formula & symmetry & case & theory & remark & result \\
\hline
Mg6AgAl & No. 69 & - & TASK & - & density of states within about 0.4 eV of the Fermi energy 0.333 states/eV per atom \\
TiWN & No. 109 & - & PBEsol & - & enthalpy of formation -0.89 eV per atom \\
NiAgCu4(10-10) surface & No. 164 & slab thickness = 9.0 Å & r2SCAN & - & density of states within about 0.2 eV of the Fermi energy 0.469 states/eV per atom; spin polarization ratio near the Fermi energy -31.25 % \\
Ga2Al4N3As3 & No. 156 & neutral gallium vacancy (V_Ga) (4-fold site), supercell size: 36 atoms, reference: pure elements & PET-OMAD-S (machine-learned potential) & - & ΔEf 0.13 eV \\
Ti2CoPd(110) surface & No. 123 & slab thickness = 9.9 Å & r2SCAN+rVV10 & doubtful & E_surf 2.21 J/m2 \\
Ta3NbC(110) surface & No. 12 & slab thickness = 12.5 Å & r2SCAN & - & computed electronic band gap 0.00 eV \\
CdZn4Te5 & Cm & (010) surface, 8.7 Å film & r2SCAN+D4 & - & electron affinity 3.23 eV \\
Ra2ZrO4(001) surface & No. 139 & slab thickness = 13.8 Å & HSE06 & - & avg. NN distance rNN 2.309 Å; z_max − z_min of the slab's atomic positions 11.09 Å; min. internuclear distance 2.055 Å \\
ScZr3O & R-3m & Hf substituting for Zr, 1 in 21 & r2SCAN & - & density of states within about 0.4 eV of the Fermi energy 0.900 states/eV per atom \\
Hf4BN2 & No. 63 & neutral hafnium vacancy (V_Hf) (next to 2 B and 3 N), cell size N_atoms = 42 & optPBE-vdW & - & density of states within about 0.4 eV of the Fermi energy 0.428 states/eV per atom \\
SiBiTe3 & P-31m & - & rev-vdW-DF2 & - & enthalpy of formation -0.18 eV per atom \\
ZrRhGa(10-10) surface & No. 189 & slab thickness = 6.2 Å & r2SCAN & - & avg. NN distance rNN 2.610 Å; z_max − z_min of the slab's atomic positions 4.538 Å; min. internuclear distance 2.526 Å \\
Sc2TiRu3Si3(010) surface & No. 38 & slab thickness = 17.4 Å & vdW-DF3-opt2 & doubtful: it includes the strain energy of another functional's geometry & E_surf 2.43 J/m2 \\
CrNi3S4 & No. 215 & phosphorus replacing sulfur (P_S), 1 of 16 replaced & r2SCAN & - & density of states within about 0.4 eV of the Fermi energy 0.648 states/eV per atom; spin polarization ratio near the Fermi energy -25.75 %; net μ_spin per cell 4.653 Bohr magnetons; maximum atom-resolved spin moment 0.449 Bohr magnetons \\
MgGa2SnO6 & No. 164 & neutral tin vacancy (V_Sn), cell size N_atoms = 40 & HSE06 & doubtful: the moment doesn't fit the electron count, so bands are partly filled on this k-mesh & computed maximum bandgap in the neighbourhood of the Fermi energy 1.579 eV; computed occupied-unoccupied gap 0.000 eV; net μ_spin per cell 3.5 Bohr magnetons; maximum atom-resolved spin moment 0.490 Bohr magnetons \\
Pt5In(100) surface & No. 12 & slab thickness = 9.2 Å & HSE06 & - & density of states within about 0.2 eV of the Fermi energy 0.706 states/eV per atom \\
Ag2ZnSnS4 & No. 121 & selenium replacing sulfur (Se_S), 1 of 16 replaced & DD-RSH-CAM & - & computed maximum bandgap in the neighbourhood of the Fermi energy 1.603 eV; computed occupied-unoccupied gap 1.603 eV \\
ordered In0.2Ga0.8As0.2Sb0.8(11-20) surface & No. 160 & slab thickness = 4.3 Å & LDA & doubtful: it includes the strain energy of another functional's geometry & E_surf 0.52 J/m2 \\
Ti2W2C3 & C2/m & (001) surface, 10.3 Å film & HSE06 & doubtful: it includes the strain energy of another functional's geometry & E_surf 2.88 J/m2 \\
In4Ga2P3Sb3 & P1 & neutral In vacancy (site 1 of 4), 36-atom cell & r2SCAN & - & density of states within about 0.4 eV of the Fermi energy 0.231 states/eV per atom \\
ordered Mg0.5Zn0.5O(100) surface & No. 51 & slab thickness = 14.8 Å & HSE06 & - & E_surf 0.82 J/m2 \\
MgZr6Bi2(10-10) surface & No. 189 & slab thickness = 6.7 Å & LDA & doubtful: it includes the strain energy of another functional's geometry & E_surf 1.61 J/m2 \\
Nb3Mo & No. 123 & - & PBEsol & - & density of states within about 0.4 eV of the Fermi energy 1.103 states/eV per atom \\
PbCl2-type EuCl2 & - & neutral chlorine vacancy (V_Cl) (12-fold site), Eu-rich case, periodic cell with 24 atoms & HSE06 & doubtful: it includes the strain energy of another functional's geometry & ΔEf 0.14 eV \\
sillimanite (Al2SiO5) & Pnma & Ni substituting for Al (6-fold site), 1 in 8 & HISS & - & computed occupied-unoccupied gap 2.954 eV; net μ_spin per cell 1 Bohr magnetons; maximum atom-resolved spin moment 0.984 Bohr magnetons \\
Sr2CuNi3P4 & No. 115 & neutral phosphorus vacancy (V_P) (site 1 of 3), supercell size: 30 atoms, reference: pure elements & PET-OMat-S (machine-learned potential) & - & ΔEf 1.28 eV \\
MgSc3Ru2(110) surface & No. 123 & slab thickness = 4.5 Å & optPBE-vdW & - & WF 3.91 eV \\
NaCuZrTe3 & Pnma & (100) surface, 14.7 Å film & r2SCAN & doubtful: the gap is so narrow that the bands may be crossed or inverted & computed lowest direct bandgap 0.134 eV \\
PdNiIn3(11-20) surface & No. 164 & slab thickness = 4.4 Å & HSE06 & - & WF 4.35 eV \\
ordered Mg0.25Zn0.75S0.25Se0.75 & No. 8 & neutral magnesium-on-zinc antisite (Mg_Zn) (site 1 of 3), cell size N_atoms = 32 & r2SCAN & - & average nearest-neighbor outward relaxation at the defect site 0.072 Å; max. displacement of host atoms 0.091 Å \\
Ir13AuRh2 & Pmma & middle pair & HSEsol & - & density of states within about 0.4 eV of the Fermi energy 0.670 states/eV per atom \\
AuSn3 & C2 & neutral Sn vacancy (14-fold site), 32-atom cell, Sn-rich & HSE06 & doubtful: it includes the strain energy of another functional's geometry & ΔEf 0.20 eV \\